## hydroxylated m-HfO2(-111) slab with 2.3 singly coordinated and 2.3 bridge-bonded OH groups per nm² of surface, surface Hf atom (bonded to 6 O, and to N of the adsorbate; 1.8 Å below the adsorbate-free surface's top heavy atom; one of 2 alike) beside the adsorbed product of the step O-Hf(C5H5)(NMe2)2* + O3 → O-Hf(C5H5)(NMe2)(NMeCH2-OOOH)* (earlier: HfCp(NMe2)3 binds at O-H and loses NMe2 as HNMe2), surface concentration Γ = 0.76 nm⁻²
HSE06 ΔSCF on r²SCAN+rVV10 geometries results
remark: its lab check passed, but had no case like this; its calibration, in a metal, may not carry over; the product may have lower forms; less sure for a transition metal in a compound
core-level Hf 4f7/2 binding energy (from the vacuum level of the adsorbate-free surface, calibrated to one measured line): 21.33 eV